DFT results

PBE gives the D022-TiGa<sub>3</sub> (100) surface (9.5 Å film) a surface formation energy of 1.4 J m-2. PBEsol predicts that the In<sub>3</sub>PAsSb (100) surface in Imm2 (6.5 Å film) has a surface formation energy of 0.6 J m-2. PBE gives the Ta<sub>2</sub>O<sub>5</sub> (010) surface in Pmmn (13.0 Å film) (remark: doubtful: it includes the strain energy of another functional's geometry) a surface formation energy of 0.5 J m-2. PBEsol predicts that the Hf<sub>4</sub>CN (100) surface in Cmmm (3.8 Å film) has a surface formation energy of 2.6 J m-2.